| formula | symmetry | case | method | computed electronic band gap [eV] |
|---|---|---|---|---|
| Ag₂CdGeS₃Se | Cm, #8 | - | HSE06 | 1.4 |
| full-Heusler GaRu₂V | - | - | PBEsol | 0.0 |
| strontium sulfide SrS₃ | P4̄2₁m, #113 | - | PBEsol | 1.4 |
| barium tantalum chromium oxide Ba₃Ta₂CrO₉ | P3̄m1, #164 | ε_[0001] = +2%, uniaxial | MN12-SX | 0.0 |
| barium ruthenium cadmium nitride Ba₂RuCdN | P4/mmm, #123 | - | HSE06 | 0.0 |
| hafnium tantalum platinum sulfide Hf₂TaPtS₈ | P3m1, #156 | - | vdW-DF-C09 | 0.0 |
| barium strontium lead selenide BaSrPb₂Se₄ | P2/m, #10 | - | LDA | 1.2 |
| sodium scandium selenide NaScSe₂ | P3m1, #156 | lattice fixed to that of CuScSe₂ | TASK | 2.6 |
| NbSiSe | P4/nmm | +0.8% biaxial strain in the (001) plane | LDA (VWN) | 0.0 |
| Cd₃S₄Se₄Zn₅ | P3m1, #156 | at 4 GPa | HSE06 | 1.9 |
| CuIn3Sb2Se2 | P-4m2 | - | r2SCAN | 0.0 |
| CdZnS2 | P3m1 | -1% biaxial strain in the (0001) plane | GLLB-SC | 2.6 |
| platinum nickel silicide PtNi₃Si₂ | P6̄m2, #187 | at 3 GPa | HSE06 | 0.0 |
| MnCo₃Pt₂Ni₂ intermetallic | P4̄m2, #115 | at 4 GPa | WC | 0.0 |
| lead cadmium selenide PbCdSe₂ | P3m1, #156 | at 4 GPa | CAM-B3LYP | 3.5 |
| BaSrSbBr | R3m | - | r2SCAN | 1.3 |